DFT results

When Ti(NMe2)4 adsorbed on bare rutile TiO2(110) (molecular adsorbate, areal density 0.87 nm⁻²) is calculated with r2SCAN+rVV10 (remark: partly dissociated, with a bond stretched by over 18%; at best metastable, as a reacted form is lower in r2SCAN+rVV10), the shortest adsorbate–surface Ti–O distance is 2.18 angstrom, the shortest adsorbate–surface N–Ti distance is 2.09 angstrom, the largest Δr(Ti–N) upon adsorption is 0.397 angstrom, the largest Δr(C–N) upon adsorption is 0.044 angstrom and the largest Δr(C–H) upon adsorption is -0.011 angstrom.